Simulation summary

Formula; Case; Method; Remark; Result
aqueous In(OH)2(H2O)-NHIn(OH)2(H2O) + F⁻ reaction (In–N cleavage, InN cluster model); with 3 extra explicit water molecules and 1 M etchant, route where the new group first attaches to the metal; ωB97M-V/SMD//B3LYP-D4; "this method missed its lab check; the change with temperature is unreliable; the metal has fewer neighbors than in many solids, so may react far more easily than its film; the metal may hold too few waters; ωB97M-V's barriers on metals are below measured ones; forms with a further bridge, which can be much lower, were left out"; "largest free energy barrier at 80 °C measured from the reactants or any preceding minimum 61.8 kJ/mol; log10 of the pseudo-first-order Eyring rate constant per bond in s⁻¹ at 80 °C and 1 mol/L etchant 3.7"
N(CH3)4⁺-assisted Si–Ge cleavage by aqueous OH⁻ in the Si(GeH3)3-GeH3 model of SiGe; 1 M pre-complexed etchant, +3 explicit H2O, associative route; ωB97M-V/SMD//B3LYP-D4; "this method missed its lab check; the change with temperature is unreliable; ωB97M-V's barriers for Ge and SiGe are far above those from measured etch rates"; "largest free energy barrier at 80 °C measured from the reactants or any preceding minimum 54.7 kJ/mol; log₁₀(k_TST/s⁻¹) per bond (80 °C, [preassociated etchant] = 1 M) 4.8"
the aqueous oxidation of the Si-Si bond of SiH(NH2)2-SiH3 (a cluster model of silicon-rich nitride) by H2O2; 3 further explicit waters, etchant at 1 mol/L, multistep oxidation; ωB97M-V/SMD//B3LYP-D4; "this method missed its lab check; the change with temperature is unreliable; rough, as its top isn't a saddle"; "largest free energy barrier at 80 °C measured from the reactants or any preceding minimum 69.5 kJ/mol; log10 of the pseudo-first-order Eyring rate constant per bond in s⁻¹ at 80 °C and 1 mol/L etchant 2.6"
Si-Ge bond breaking by OH⁻(aq) in SiGe modeled as a SiH2(GeH3)-GeH3 cluster; no explicit water beyond the model, etchant concentration 1 mol·L⁻¹, associative mechanism; ωB97M-V/SMD//B3LYP-D4; "this method missed its lab check; the change with temperature is unreliable; with so few waters the barrier may be far off; ωB97M-V's barriers for Ge and SiGe are far above those from measured etch rates"; "largest free energy barrier at 80 °C measured from the reactants or any preceding minimum 32.6 kJ/mol; log10 of the pseudo-first-order Eyring rate constant per bond in s⁻¹ at 80 °C and 1 mol/L etchant 8.0"
the aqueous cleavage of the Ge-Si bond of GeH3-SiH3 (a cluster model of SiGe) by HF2⁻ with NH4⁺; 3 further explicit waters, etchant at 1 mol/L, its parts already together, direct path with no adduct; ωB97M-V/SMD//B3LYP-D4; "this method missed its lab check; the change with temperature is unreliable; ωB97M-V's barriers for Ge and SiGe are far above those from measured etch rates"; "largest free energy barrier at 80 °C measured from the reactants or any preceding minimum 169.5 kJ/mol; log₁₀(k_TST/s⁻¹) per bond (80 °C, [preassociated etchant] = 1 M) -12.2"
aqueous GeH2F-SiH3 + F⁻ reaction (Ge–Si cleavage, SiGe cluster model); direct mechanism with no adduct intermediate, 3 additional explicit waters, etchant concentration 1 mol/L; ωB97M-V/SMD//B3LYP-D4; "this method missed its lab check; the change with temperature is unreliable; ωB97M-V's barriers for Ge and SiGe are far above those from measured etch rates"; "largest free energy barrier at 80 °C measured from the reactants or any preceding minimum 153.2 kJ/mol; log10 of the pseudo-first-order Eyring rate constant per bond in s⁻¹ at 80 °C and 1 mol/L etchant -9.8"
the aqueous cleavage of the In-N bond of In(NH2)2(NH3)-NHIn(NH2)2(NH3) (a cluster model of InN) by water; 3 further explicit waters, in pure water, hydrolysis; ωB97M-V/SMD//B3LYP-D4; "this method missed its lab check; the change with temperature is unreliable; the metal has fewer neighbors than in many solids, so may react far more easily than its film; the metal may hold too few waters; ωB97M-V's barriers on metals are below measured ones; forms with a further bridge, which can be much lower, were left out"; "largest free energy barrier at 80 °C measured from the reactants or any preceding minimum 43.4 kJ/mol; log10 of the pseudo-first-order Eyring rate constant per bond in s⁻¹ at 80 °C in pure water 6.4; largest free energy barrier at 160 °C measured from the reactants or any preceding minimum 44.6 kJ/mol; log10 of the pseudo-first-order Eyring rate constant per bond in s⁻¹ at 160 °C in pure water 7.6"
aqueous oxidation of the Si-Sb bond of Si(OH)3-SbH2 (a cluster model of antimony-doped silicon) by HO2⁻; 3 extra explicit H2O, [etchant] = 1 M, multistep oxidation pathway; ωB97M-V/SMD//B3LYP-D4; "this method missed its lab check; the change with temperature is unreliable"; "largest free energy barrier at 80 °C measured from the reactants or any preceding minimum 37.4 kJ/mol; log10 of the pseudo-first-order Eyring rate constant per bond in s⁻¹ at 80 °C and 1 mol/L etchant 7.3"